Task: estimate the PBEsol+DMFT result for monoclinic TiPtS2Se2 (C2/m) (lattice parameters set to SnPtS2Se2 values).
Answer: long-time d-shell moment in the paramagnet (maximum over sites) 0.000 Bohr magnetons and largest instantaneous d-shell moment m_inst 1.412 Bohr magnetons

Q: What does r2SCAN give for Ba2Ag2In (Immm)?
A: The room-temperature resistivity is 56 μΩ cm.

Q: What does LDA give for cubic TiMnRhSi (F-43m)?
A: The frequency of the lowest Γ-point optical mode (negative values denote imaginary frequencies) is 267.3 1/cm.

Q: What does r2SCAN+SOC give for hexagonal Sn2PbSi (P-6m2) (uniaxial strain ε = -1% along [0001])?
A: The volume is 32 Å3/atom.

Task: estimate the r2SCAN result for monoclinic Rb3Tl2InO6 (C2/m).
Answer: volume 16 Å3/atom

Task: estimate the LDA result for tetragonal RhCu2Al (P4/mmm).
Answer: DOS near E_F (about ±0.2 eV) 0.237 states/eV per atom and mean carrier speed at the Fermi energy 6.573 10⁵ m/s

Task: estimate the LDA result for triclinic ordered Si0.75Ge0.25S2 (P1) (remark: doubtful: it includes the strain energy of another functional's geometry).
Answer: formation enthalpy -0.6 eV per atom

Q: What does PBEsol give for tetragonal YNi2GeAs (I4mm)?
A: The compression modulus is 133 GPa.

Task: estimate the PBEsol result for triclinic In2AlGa3P6 (P1).
Answer: effective mass of electrons 0.11 m₀

Q: What does PBEsol give for TaZrTi2N4 (Pmm2)?
A: The volume is 10 Å3/atom.

Task: estimate the PET-OMat-S (machine-learned potential) result for rhombohedral ordered GaP0.125As0.875 (R3m).
Answer: formation enthalpy -0.3 eV per atom

Task: estimate the r2SCAN result for NbCo5 (Cmmm).
Answer: DOS near E_F (about ±0.4 eV) 0.764 states/eV per atom, DOS spin polarization near E_F -49.94 %, highest Γ-point phonon frequency of the simulation cell 286.1 1/cm and maximum local spin moment 1.753 Bohr magnetons

Q: What does r2SCAN give for GeZr2O6 (Cm) (on the lattice of HfZr2O6)?
A: The frequency of the lowest Γ-point optical mode (negative values denote imaginary frequencies) is -150.6 1/cm, the ε_∞ (isotropic average) is 4.373 and the mean long-wavelength refractive index is 2.091.

Q: What does r2SCAN give for rhombohedral Cd3SnSeTe3 (R3m)?
A: The effective mass of electrons is 0.24 m₀.

Q: What does LDA give for tetragonal KMnSe2 (I-4m2)?
A: The DOS near E_F (about ±0.2 eV) is 0.390 states/eV per atom, the mean carrier speed at the Fermi energy is 3.540 10⁵ m/s, the DOS spin polarization near E_F is 99.99 % and the maximum local spin moment is 4.015 Bohr magnetons.

Task: estimate the MACE-MPA-0+D3(BJ) (machine-learned potential) result for monoclinic HSbS2 (C2/m).
Answer: volume 22 Å3/atom